Simulation summary

compound & symmetry & theory & result \\
\hline
C$_2$HfO$_6$ & I$\bar{4}$2d & the learned potential PET-MAD, at its own relaxed structure and not DFT's & V$_0$ (MLIP-relaxed structure) 13.47 Å³ per atom; ML-potential energy of formation for structures optimised with the same potential -2.086 eV/atom; MLIP energy above competing phases (MLIP-relaxed structures) 96 meV per atom \\
Fe$_8$NbSn$_4$Ta$_2$Ti & P4/mmm & DFT-r2SCAN & compression modulus 151 GPa \\
FePd$_6$Tm & P4/mmm & DFT-r2SCAN & E$_f$ -0.5 eV/atom \\
Ru3O8 & P21/c & DFT-r2SCAN & volume per atom 11 Å³ per atom \\
FeGe$_3$Mn$_5$ & P6$_3$/mcm & DFT-r2SCAN & compression modulus 93 GPa \\
F$_7$RuZn & P2$_1$2$_1$2$_1$ & r2SCAN+rVV10 & volume per atom 13 Å³ per atom \\
FeIrO$_3$ & P6$_3$/mmc & DFT-r2SCAN & E$_f$ -1.1 eV/atom \\
rock-salt barium monosulfide & - & AFQMC on cohesion (against r2SCAN) & ΔE$_{coh}$ (AFQMC − DFT) -0.02 eV/atom \\
KO$_2$Ta & P6$_3$/mmc & r2SCAN+rVV10 & E$_f$ -2.4 eV/atom \\
BaBiF$_7$Sn & P$\bar{1}$ & DFT-r2SCAN & calculated minimum direct energy gap 4.05 eV \\
NiSc$_2$Se$_5$ & P$\bar{3}$ & r2SCAN+rVV10 & E$_f$ -1.3 eV/atom \\
Cu$_2$O$_6$Ru & P$\bar{1}$ & DFT-r2SCAN & crystal density 5.25 g/cm³; formation energy with respect to competing phases 55 meV per atom; cohesion energy 4.17 eV/atom; total DOS at the Fermi energy 0.12 per eV per atom \\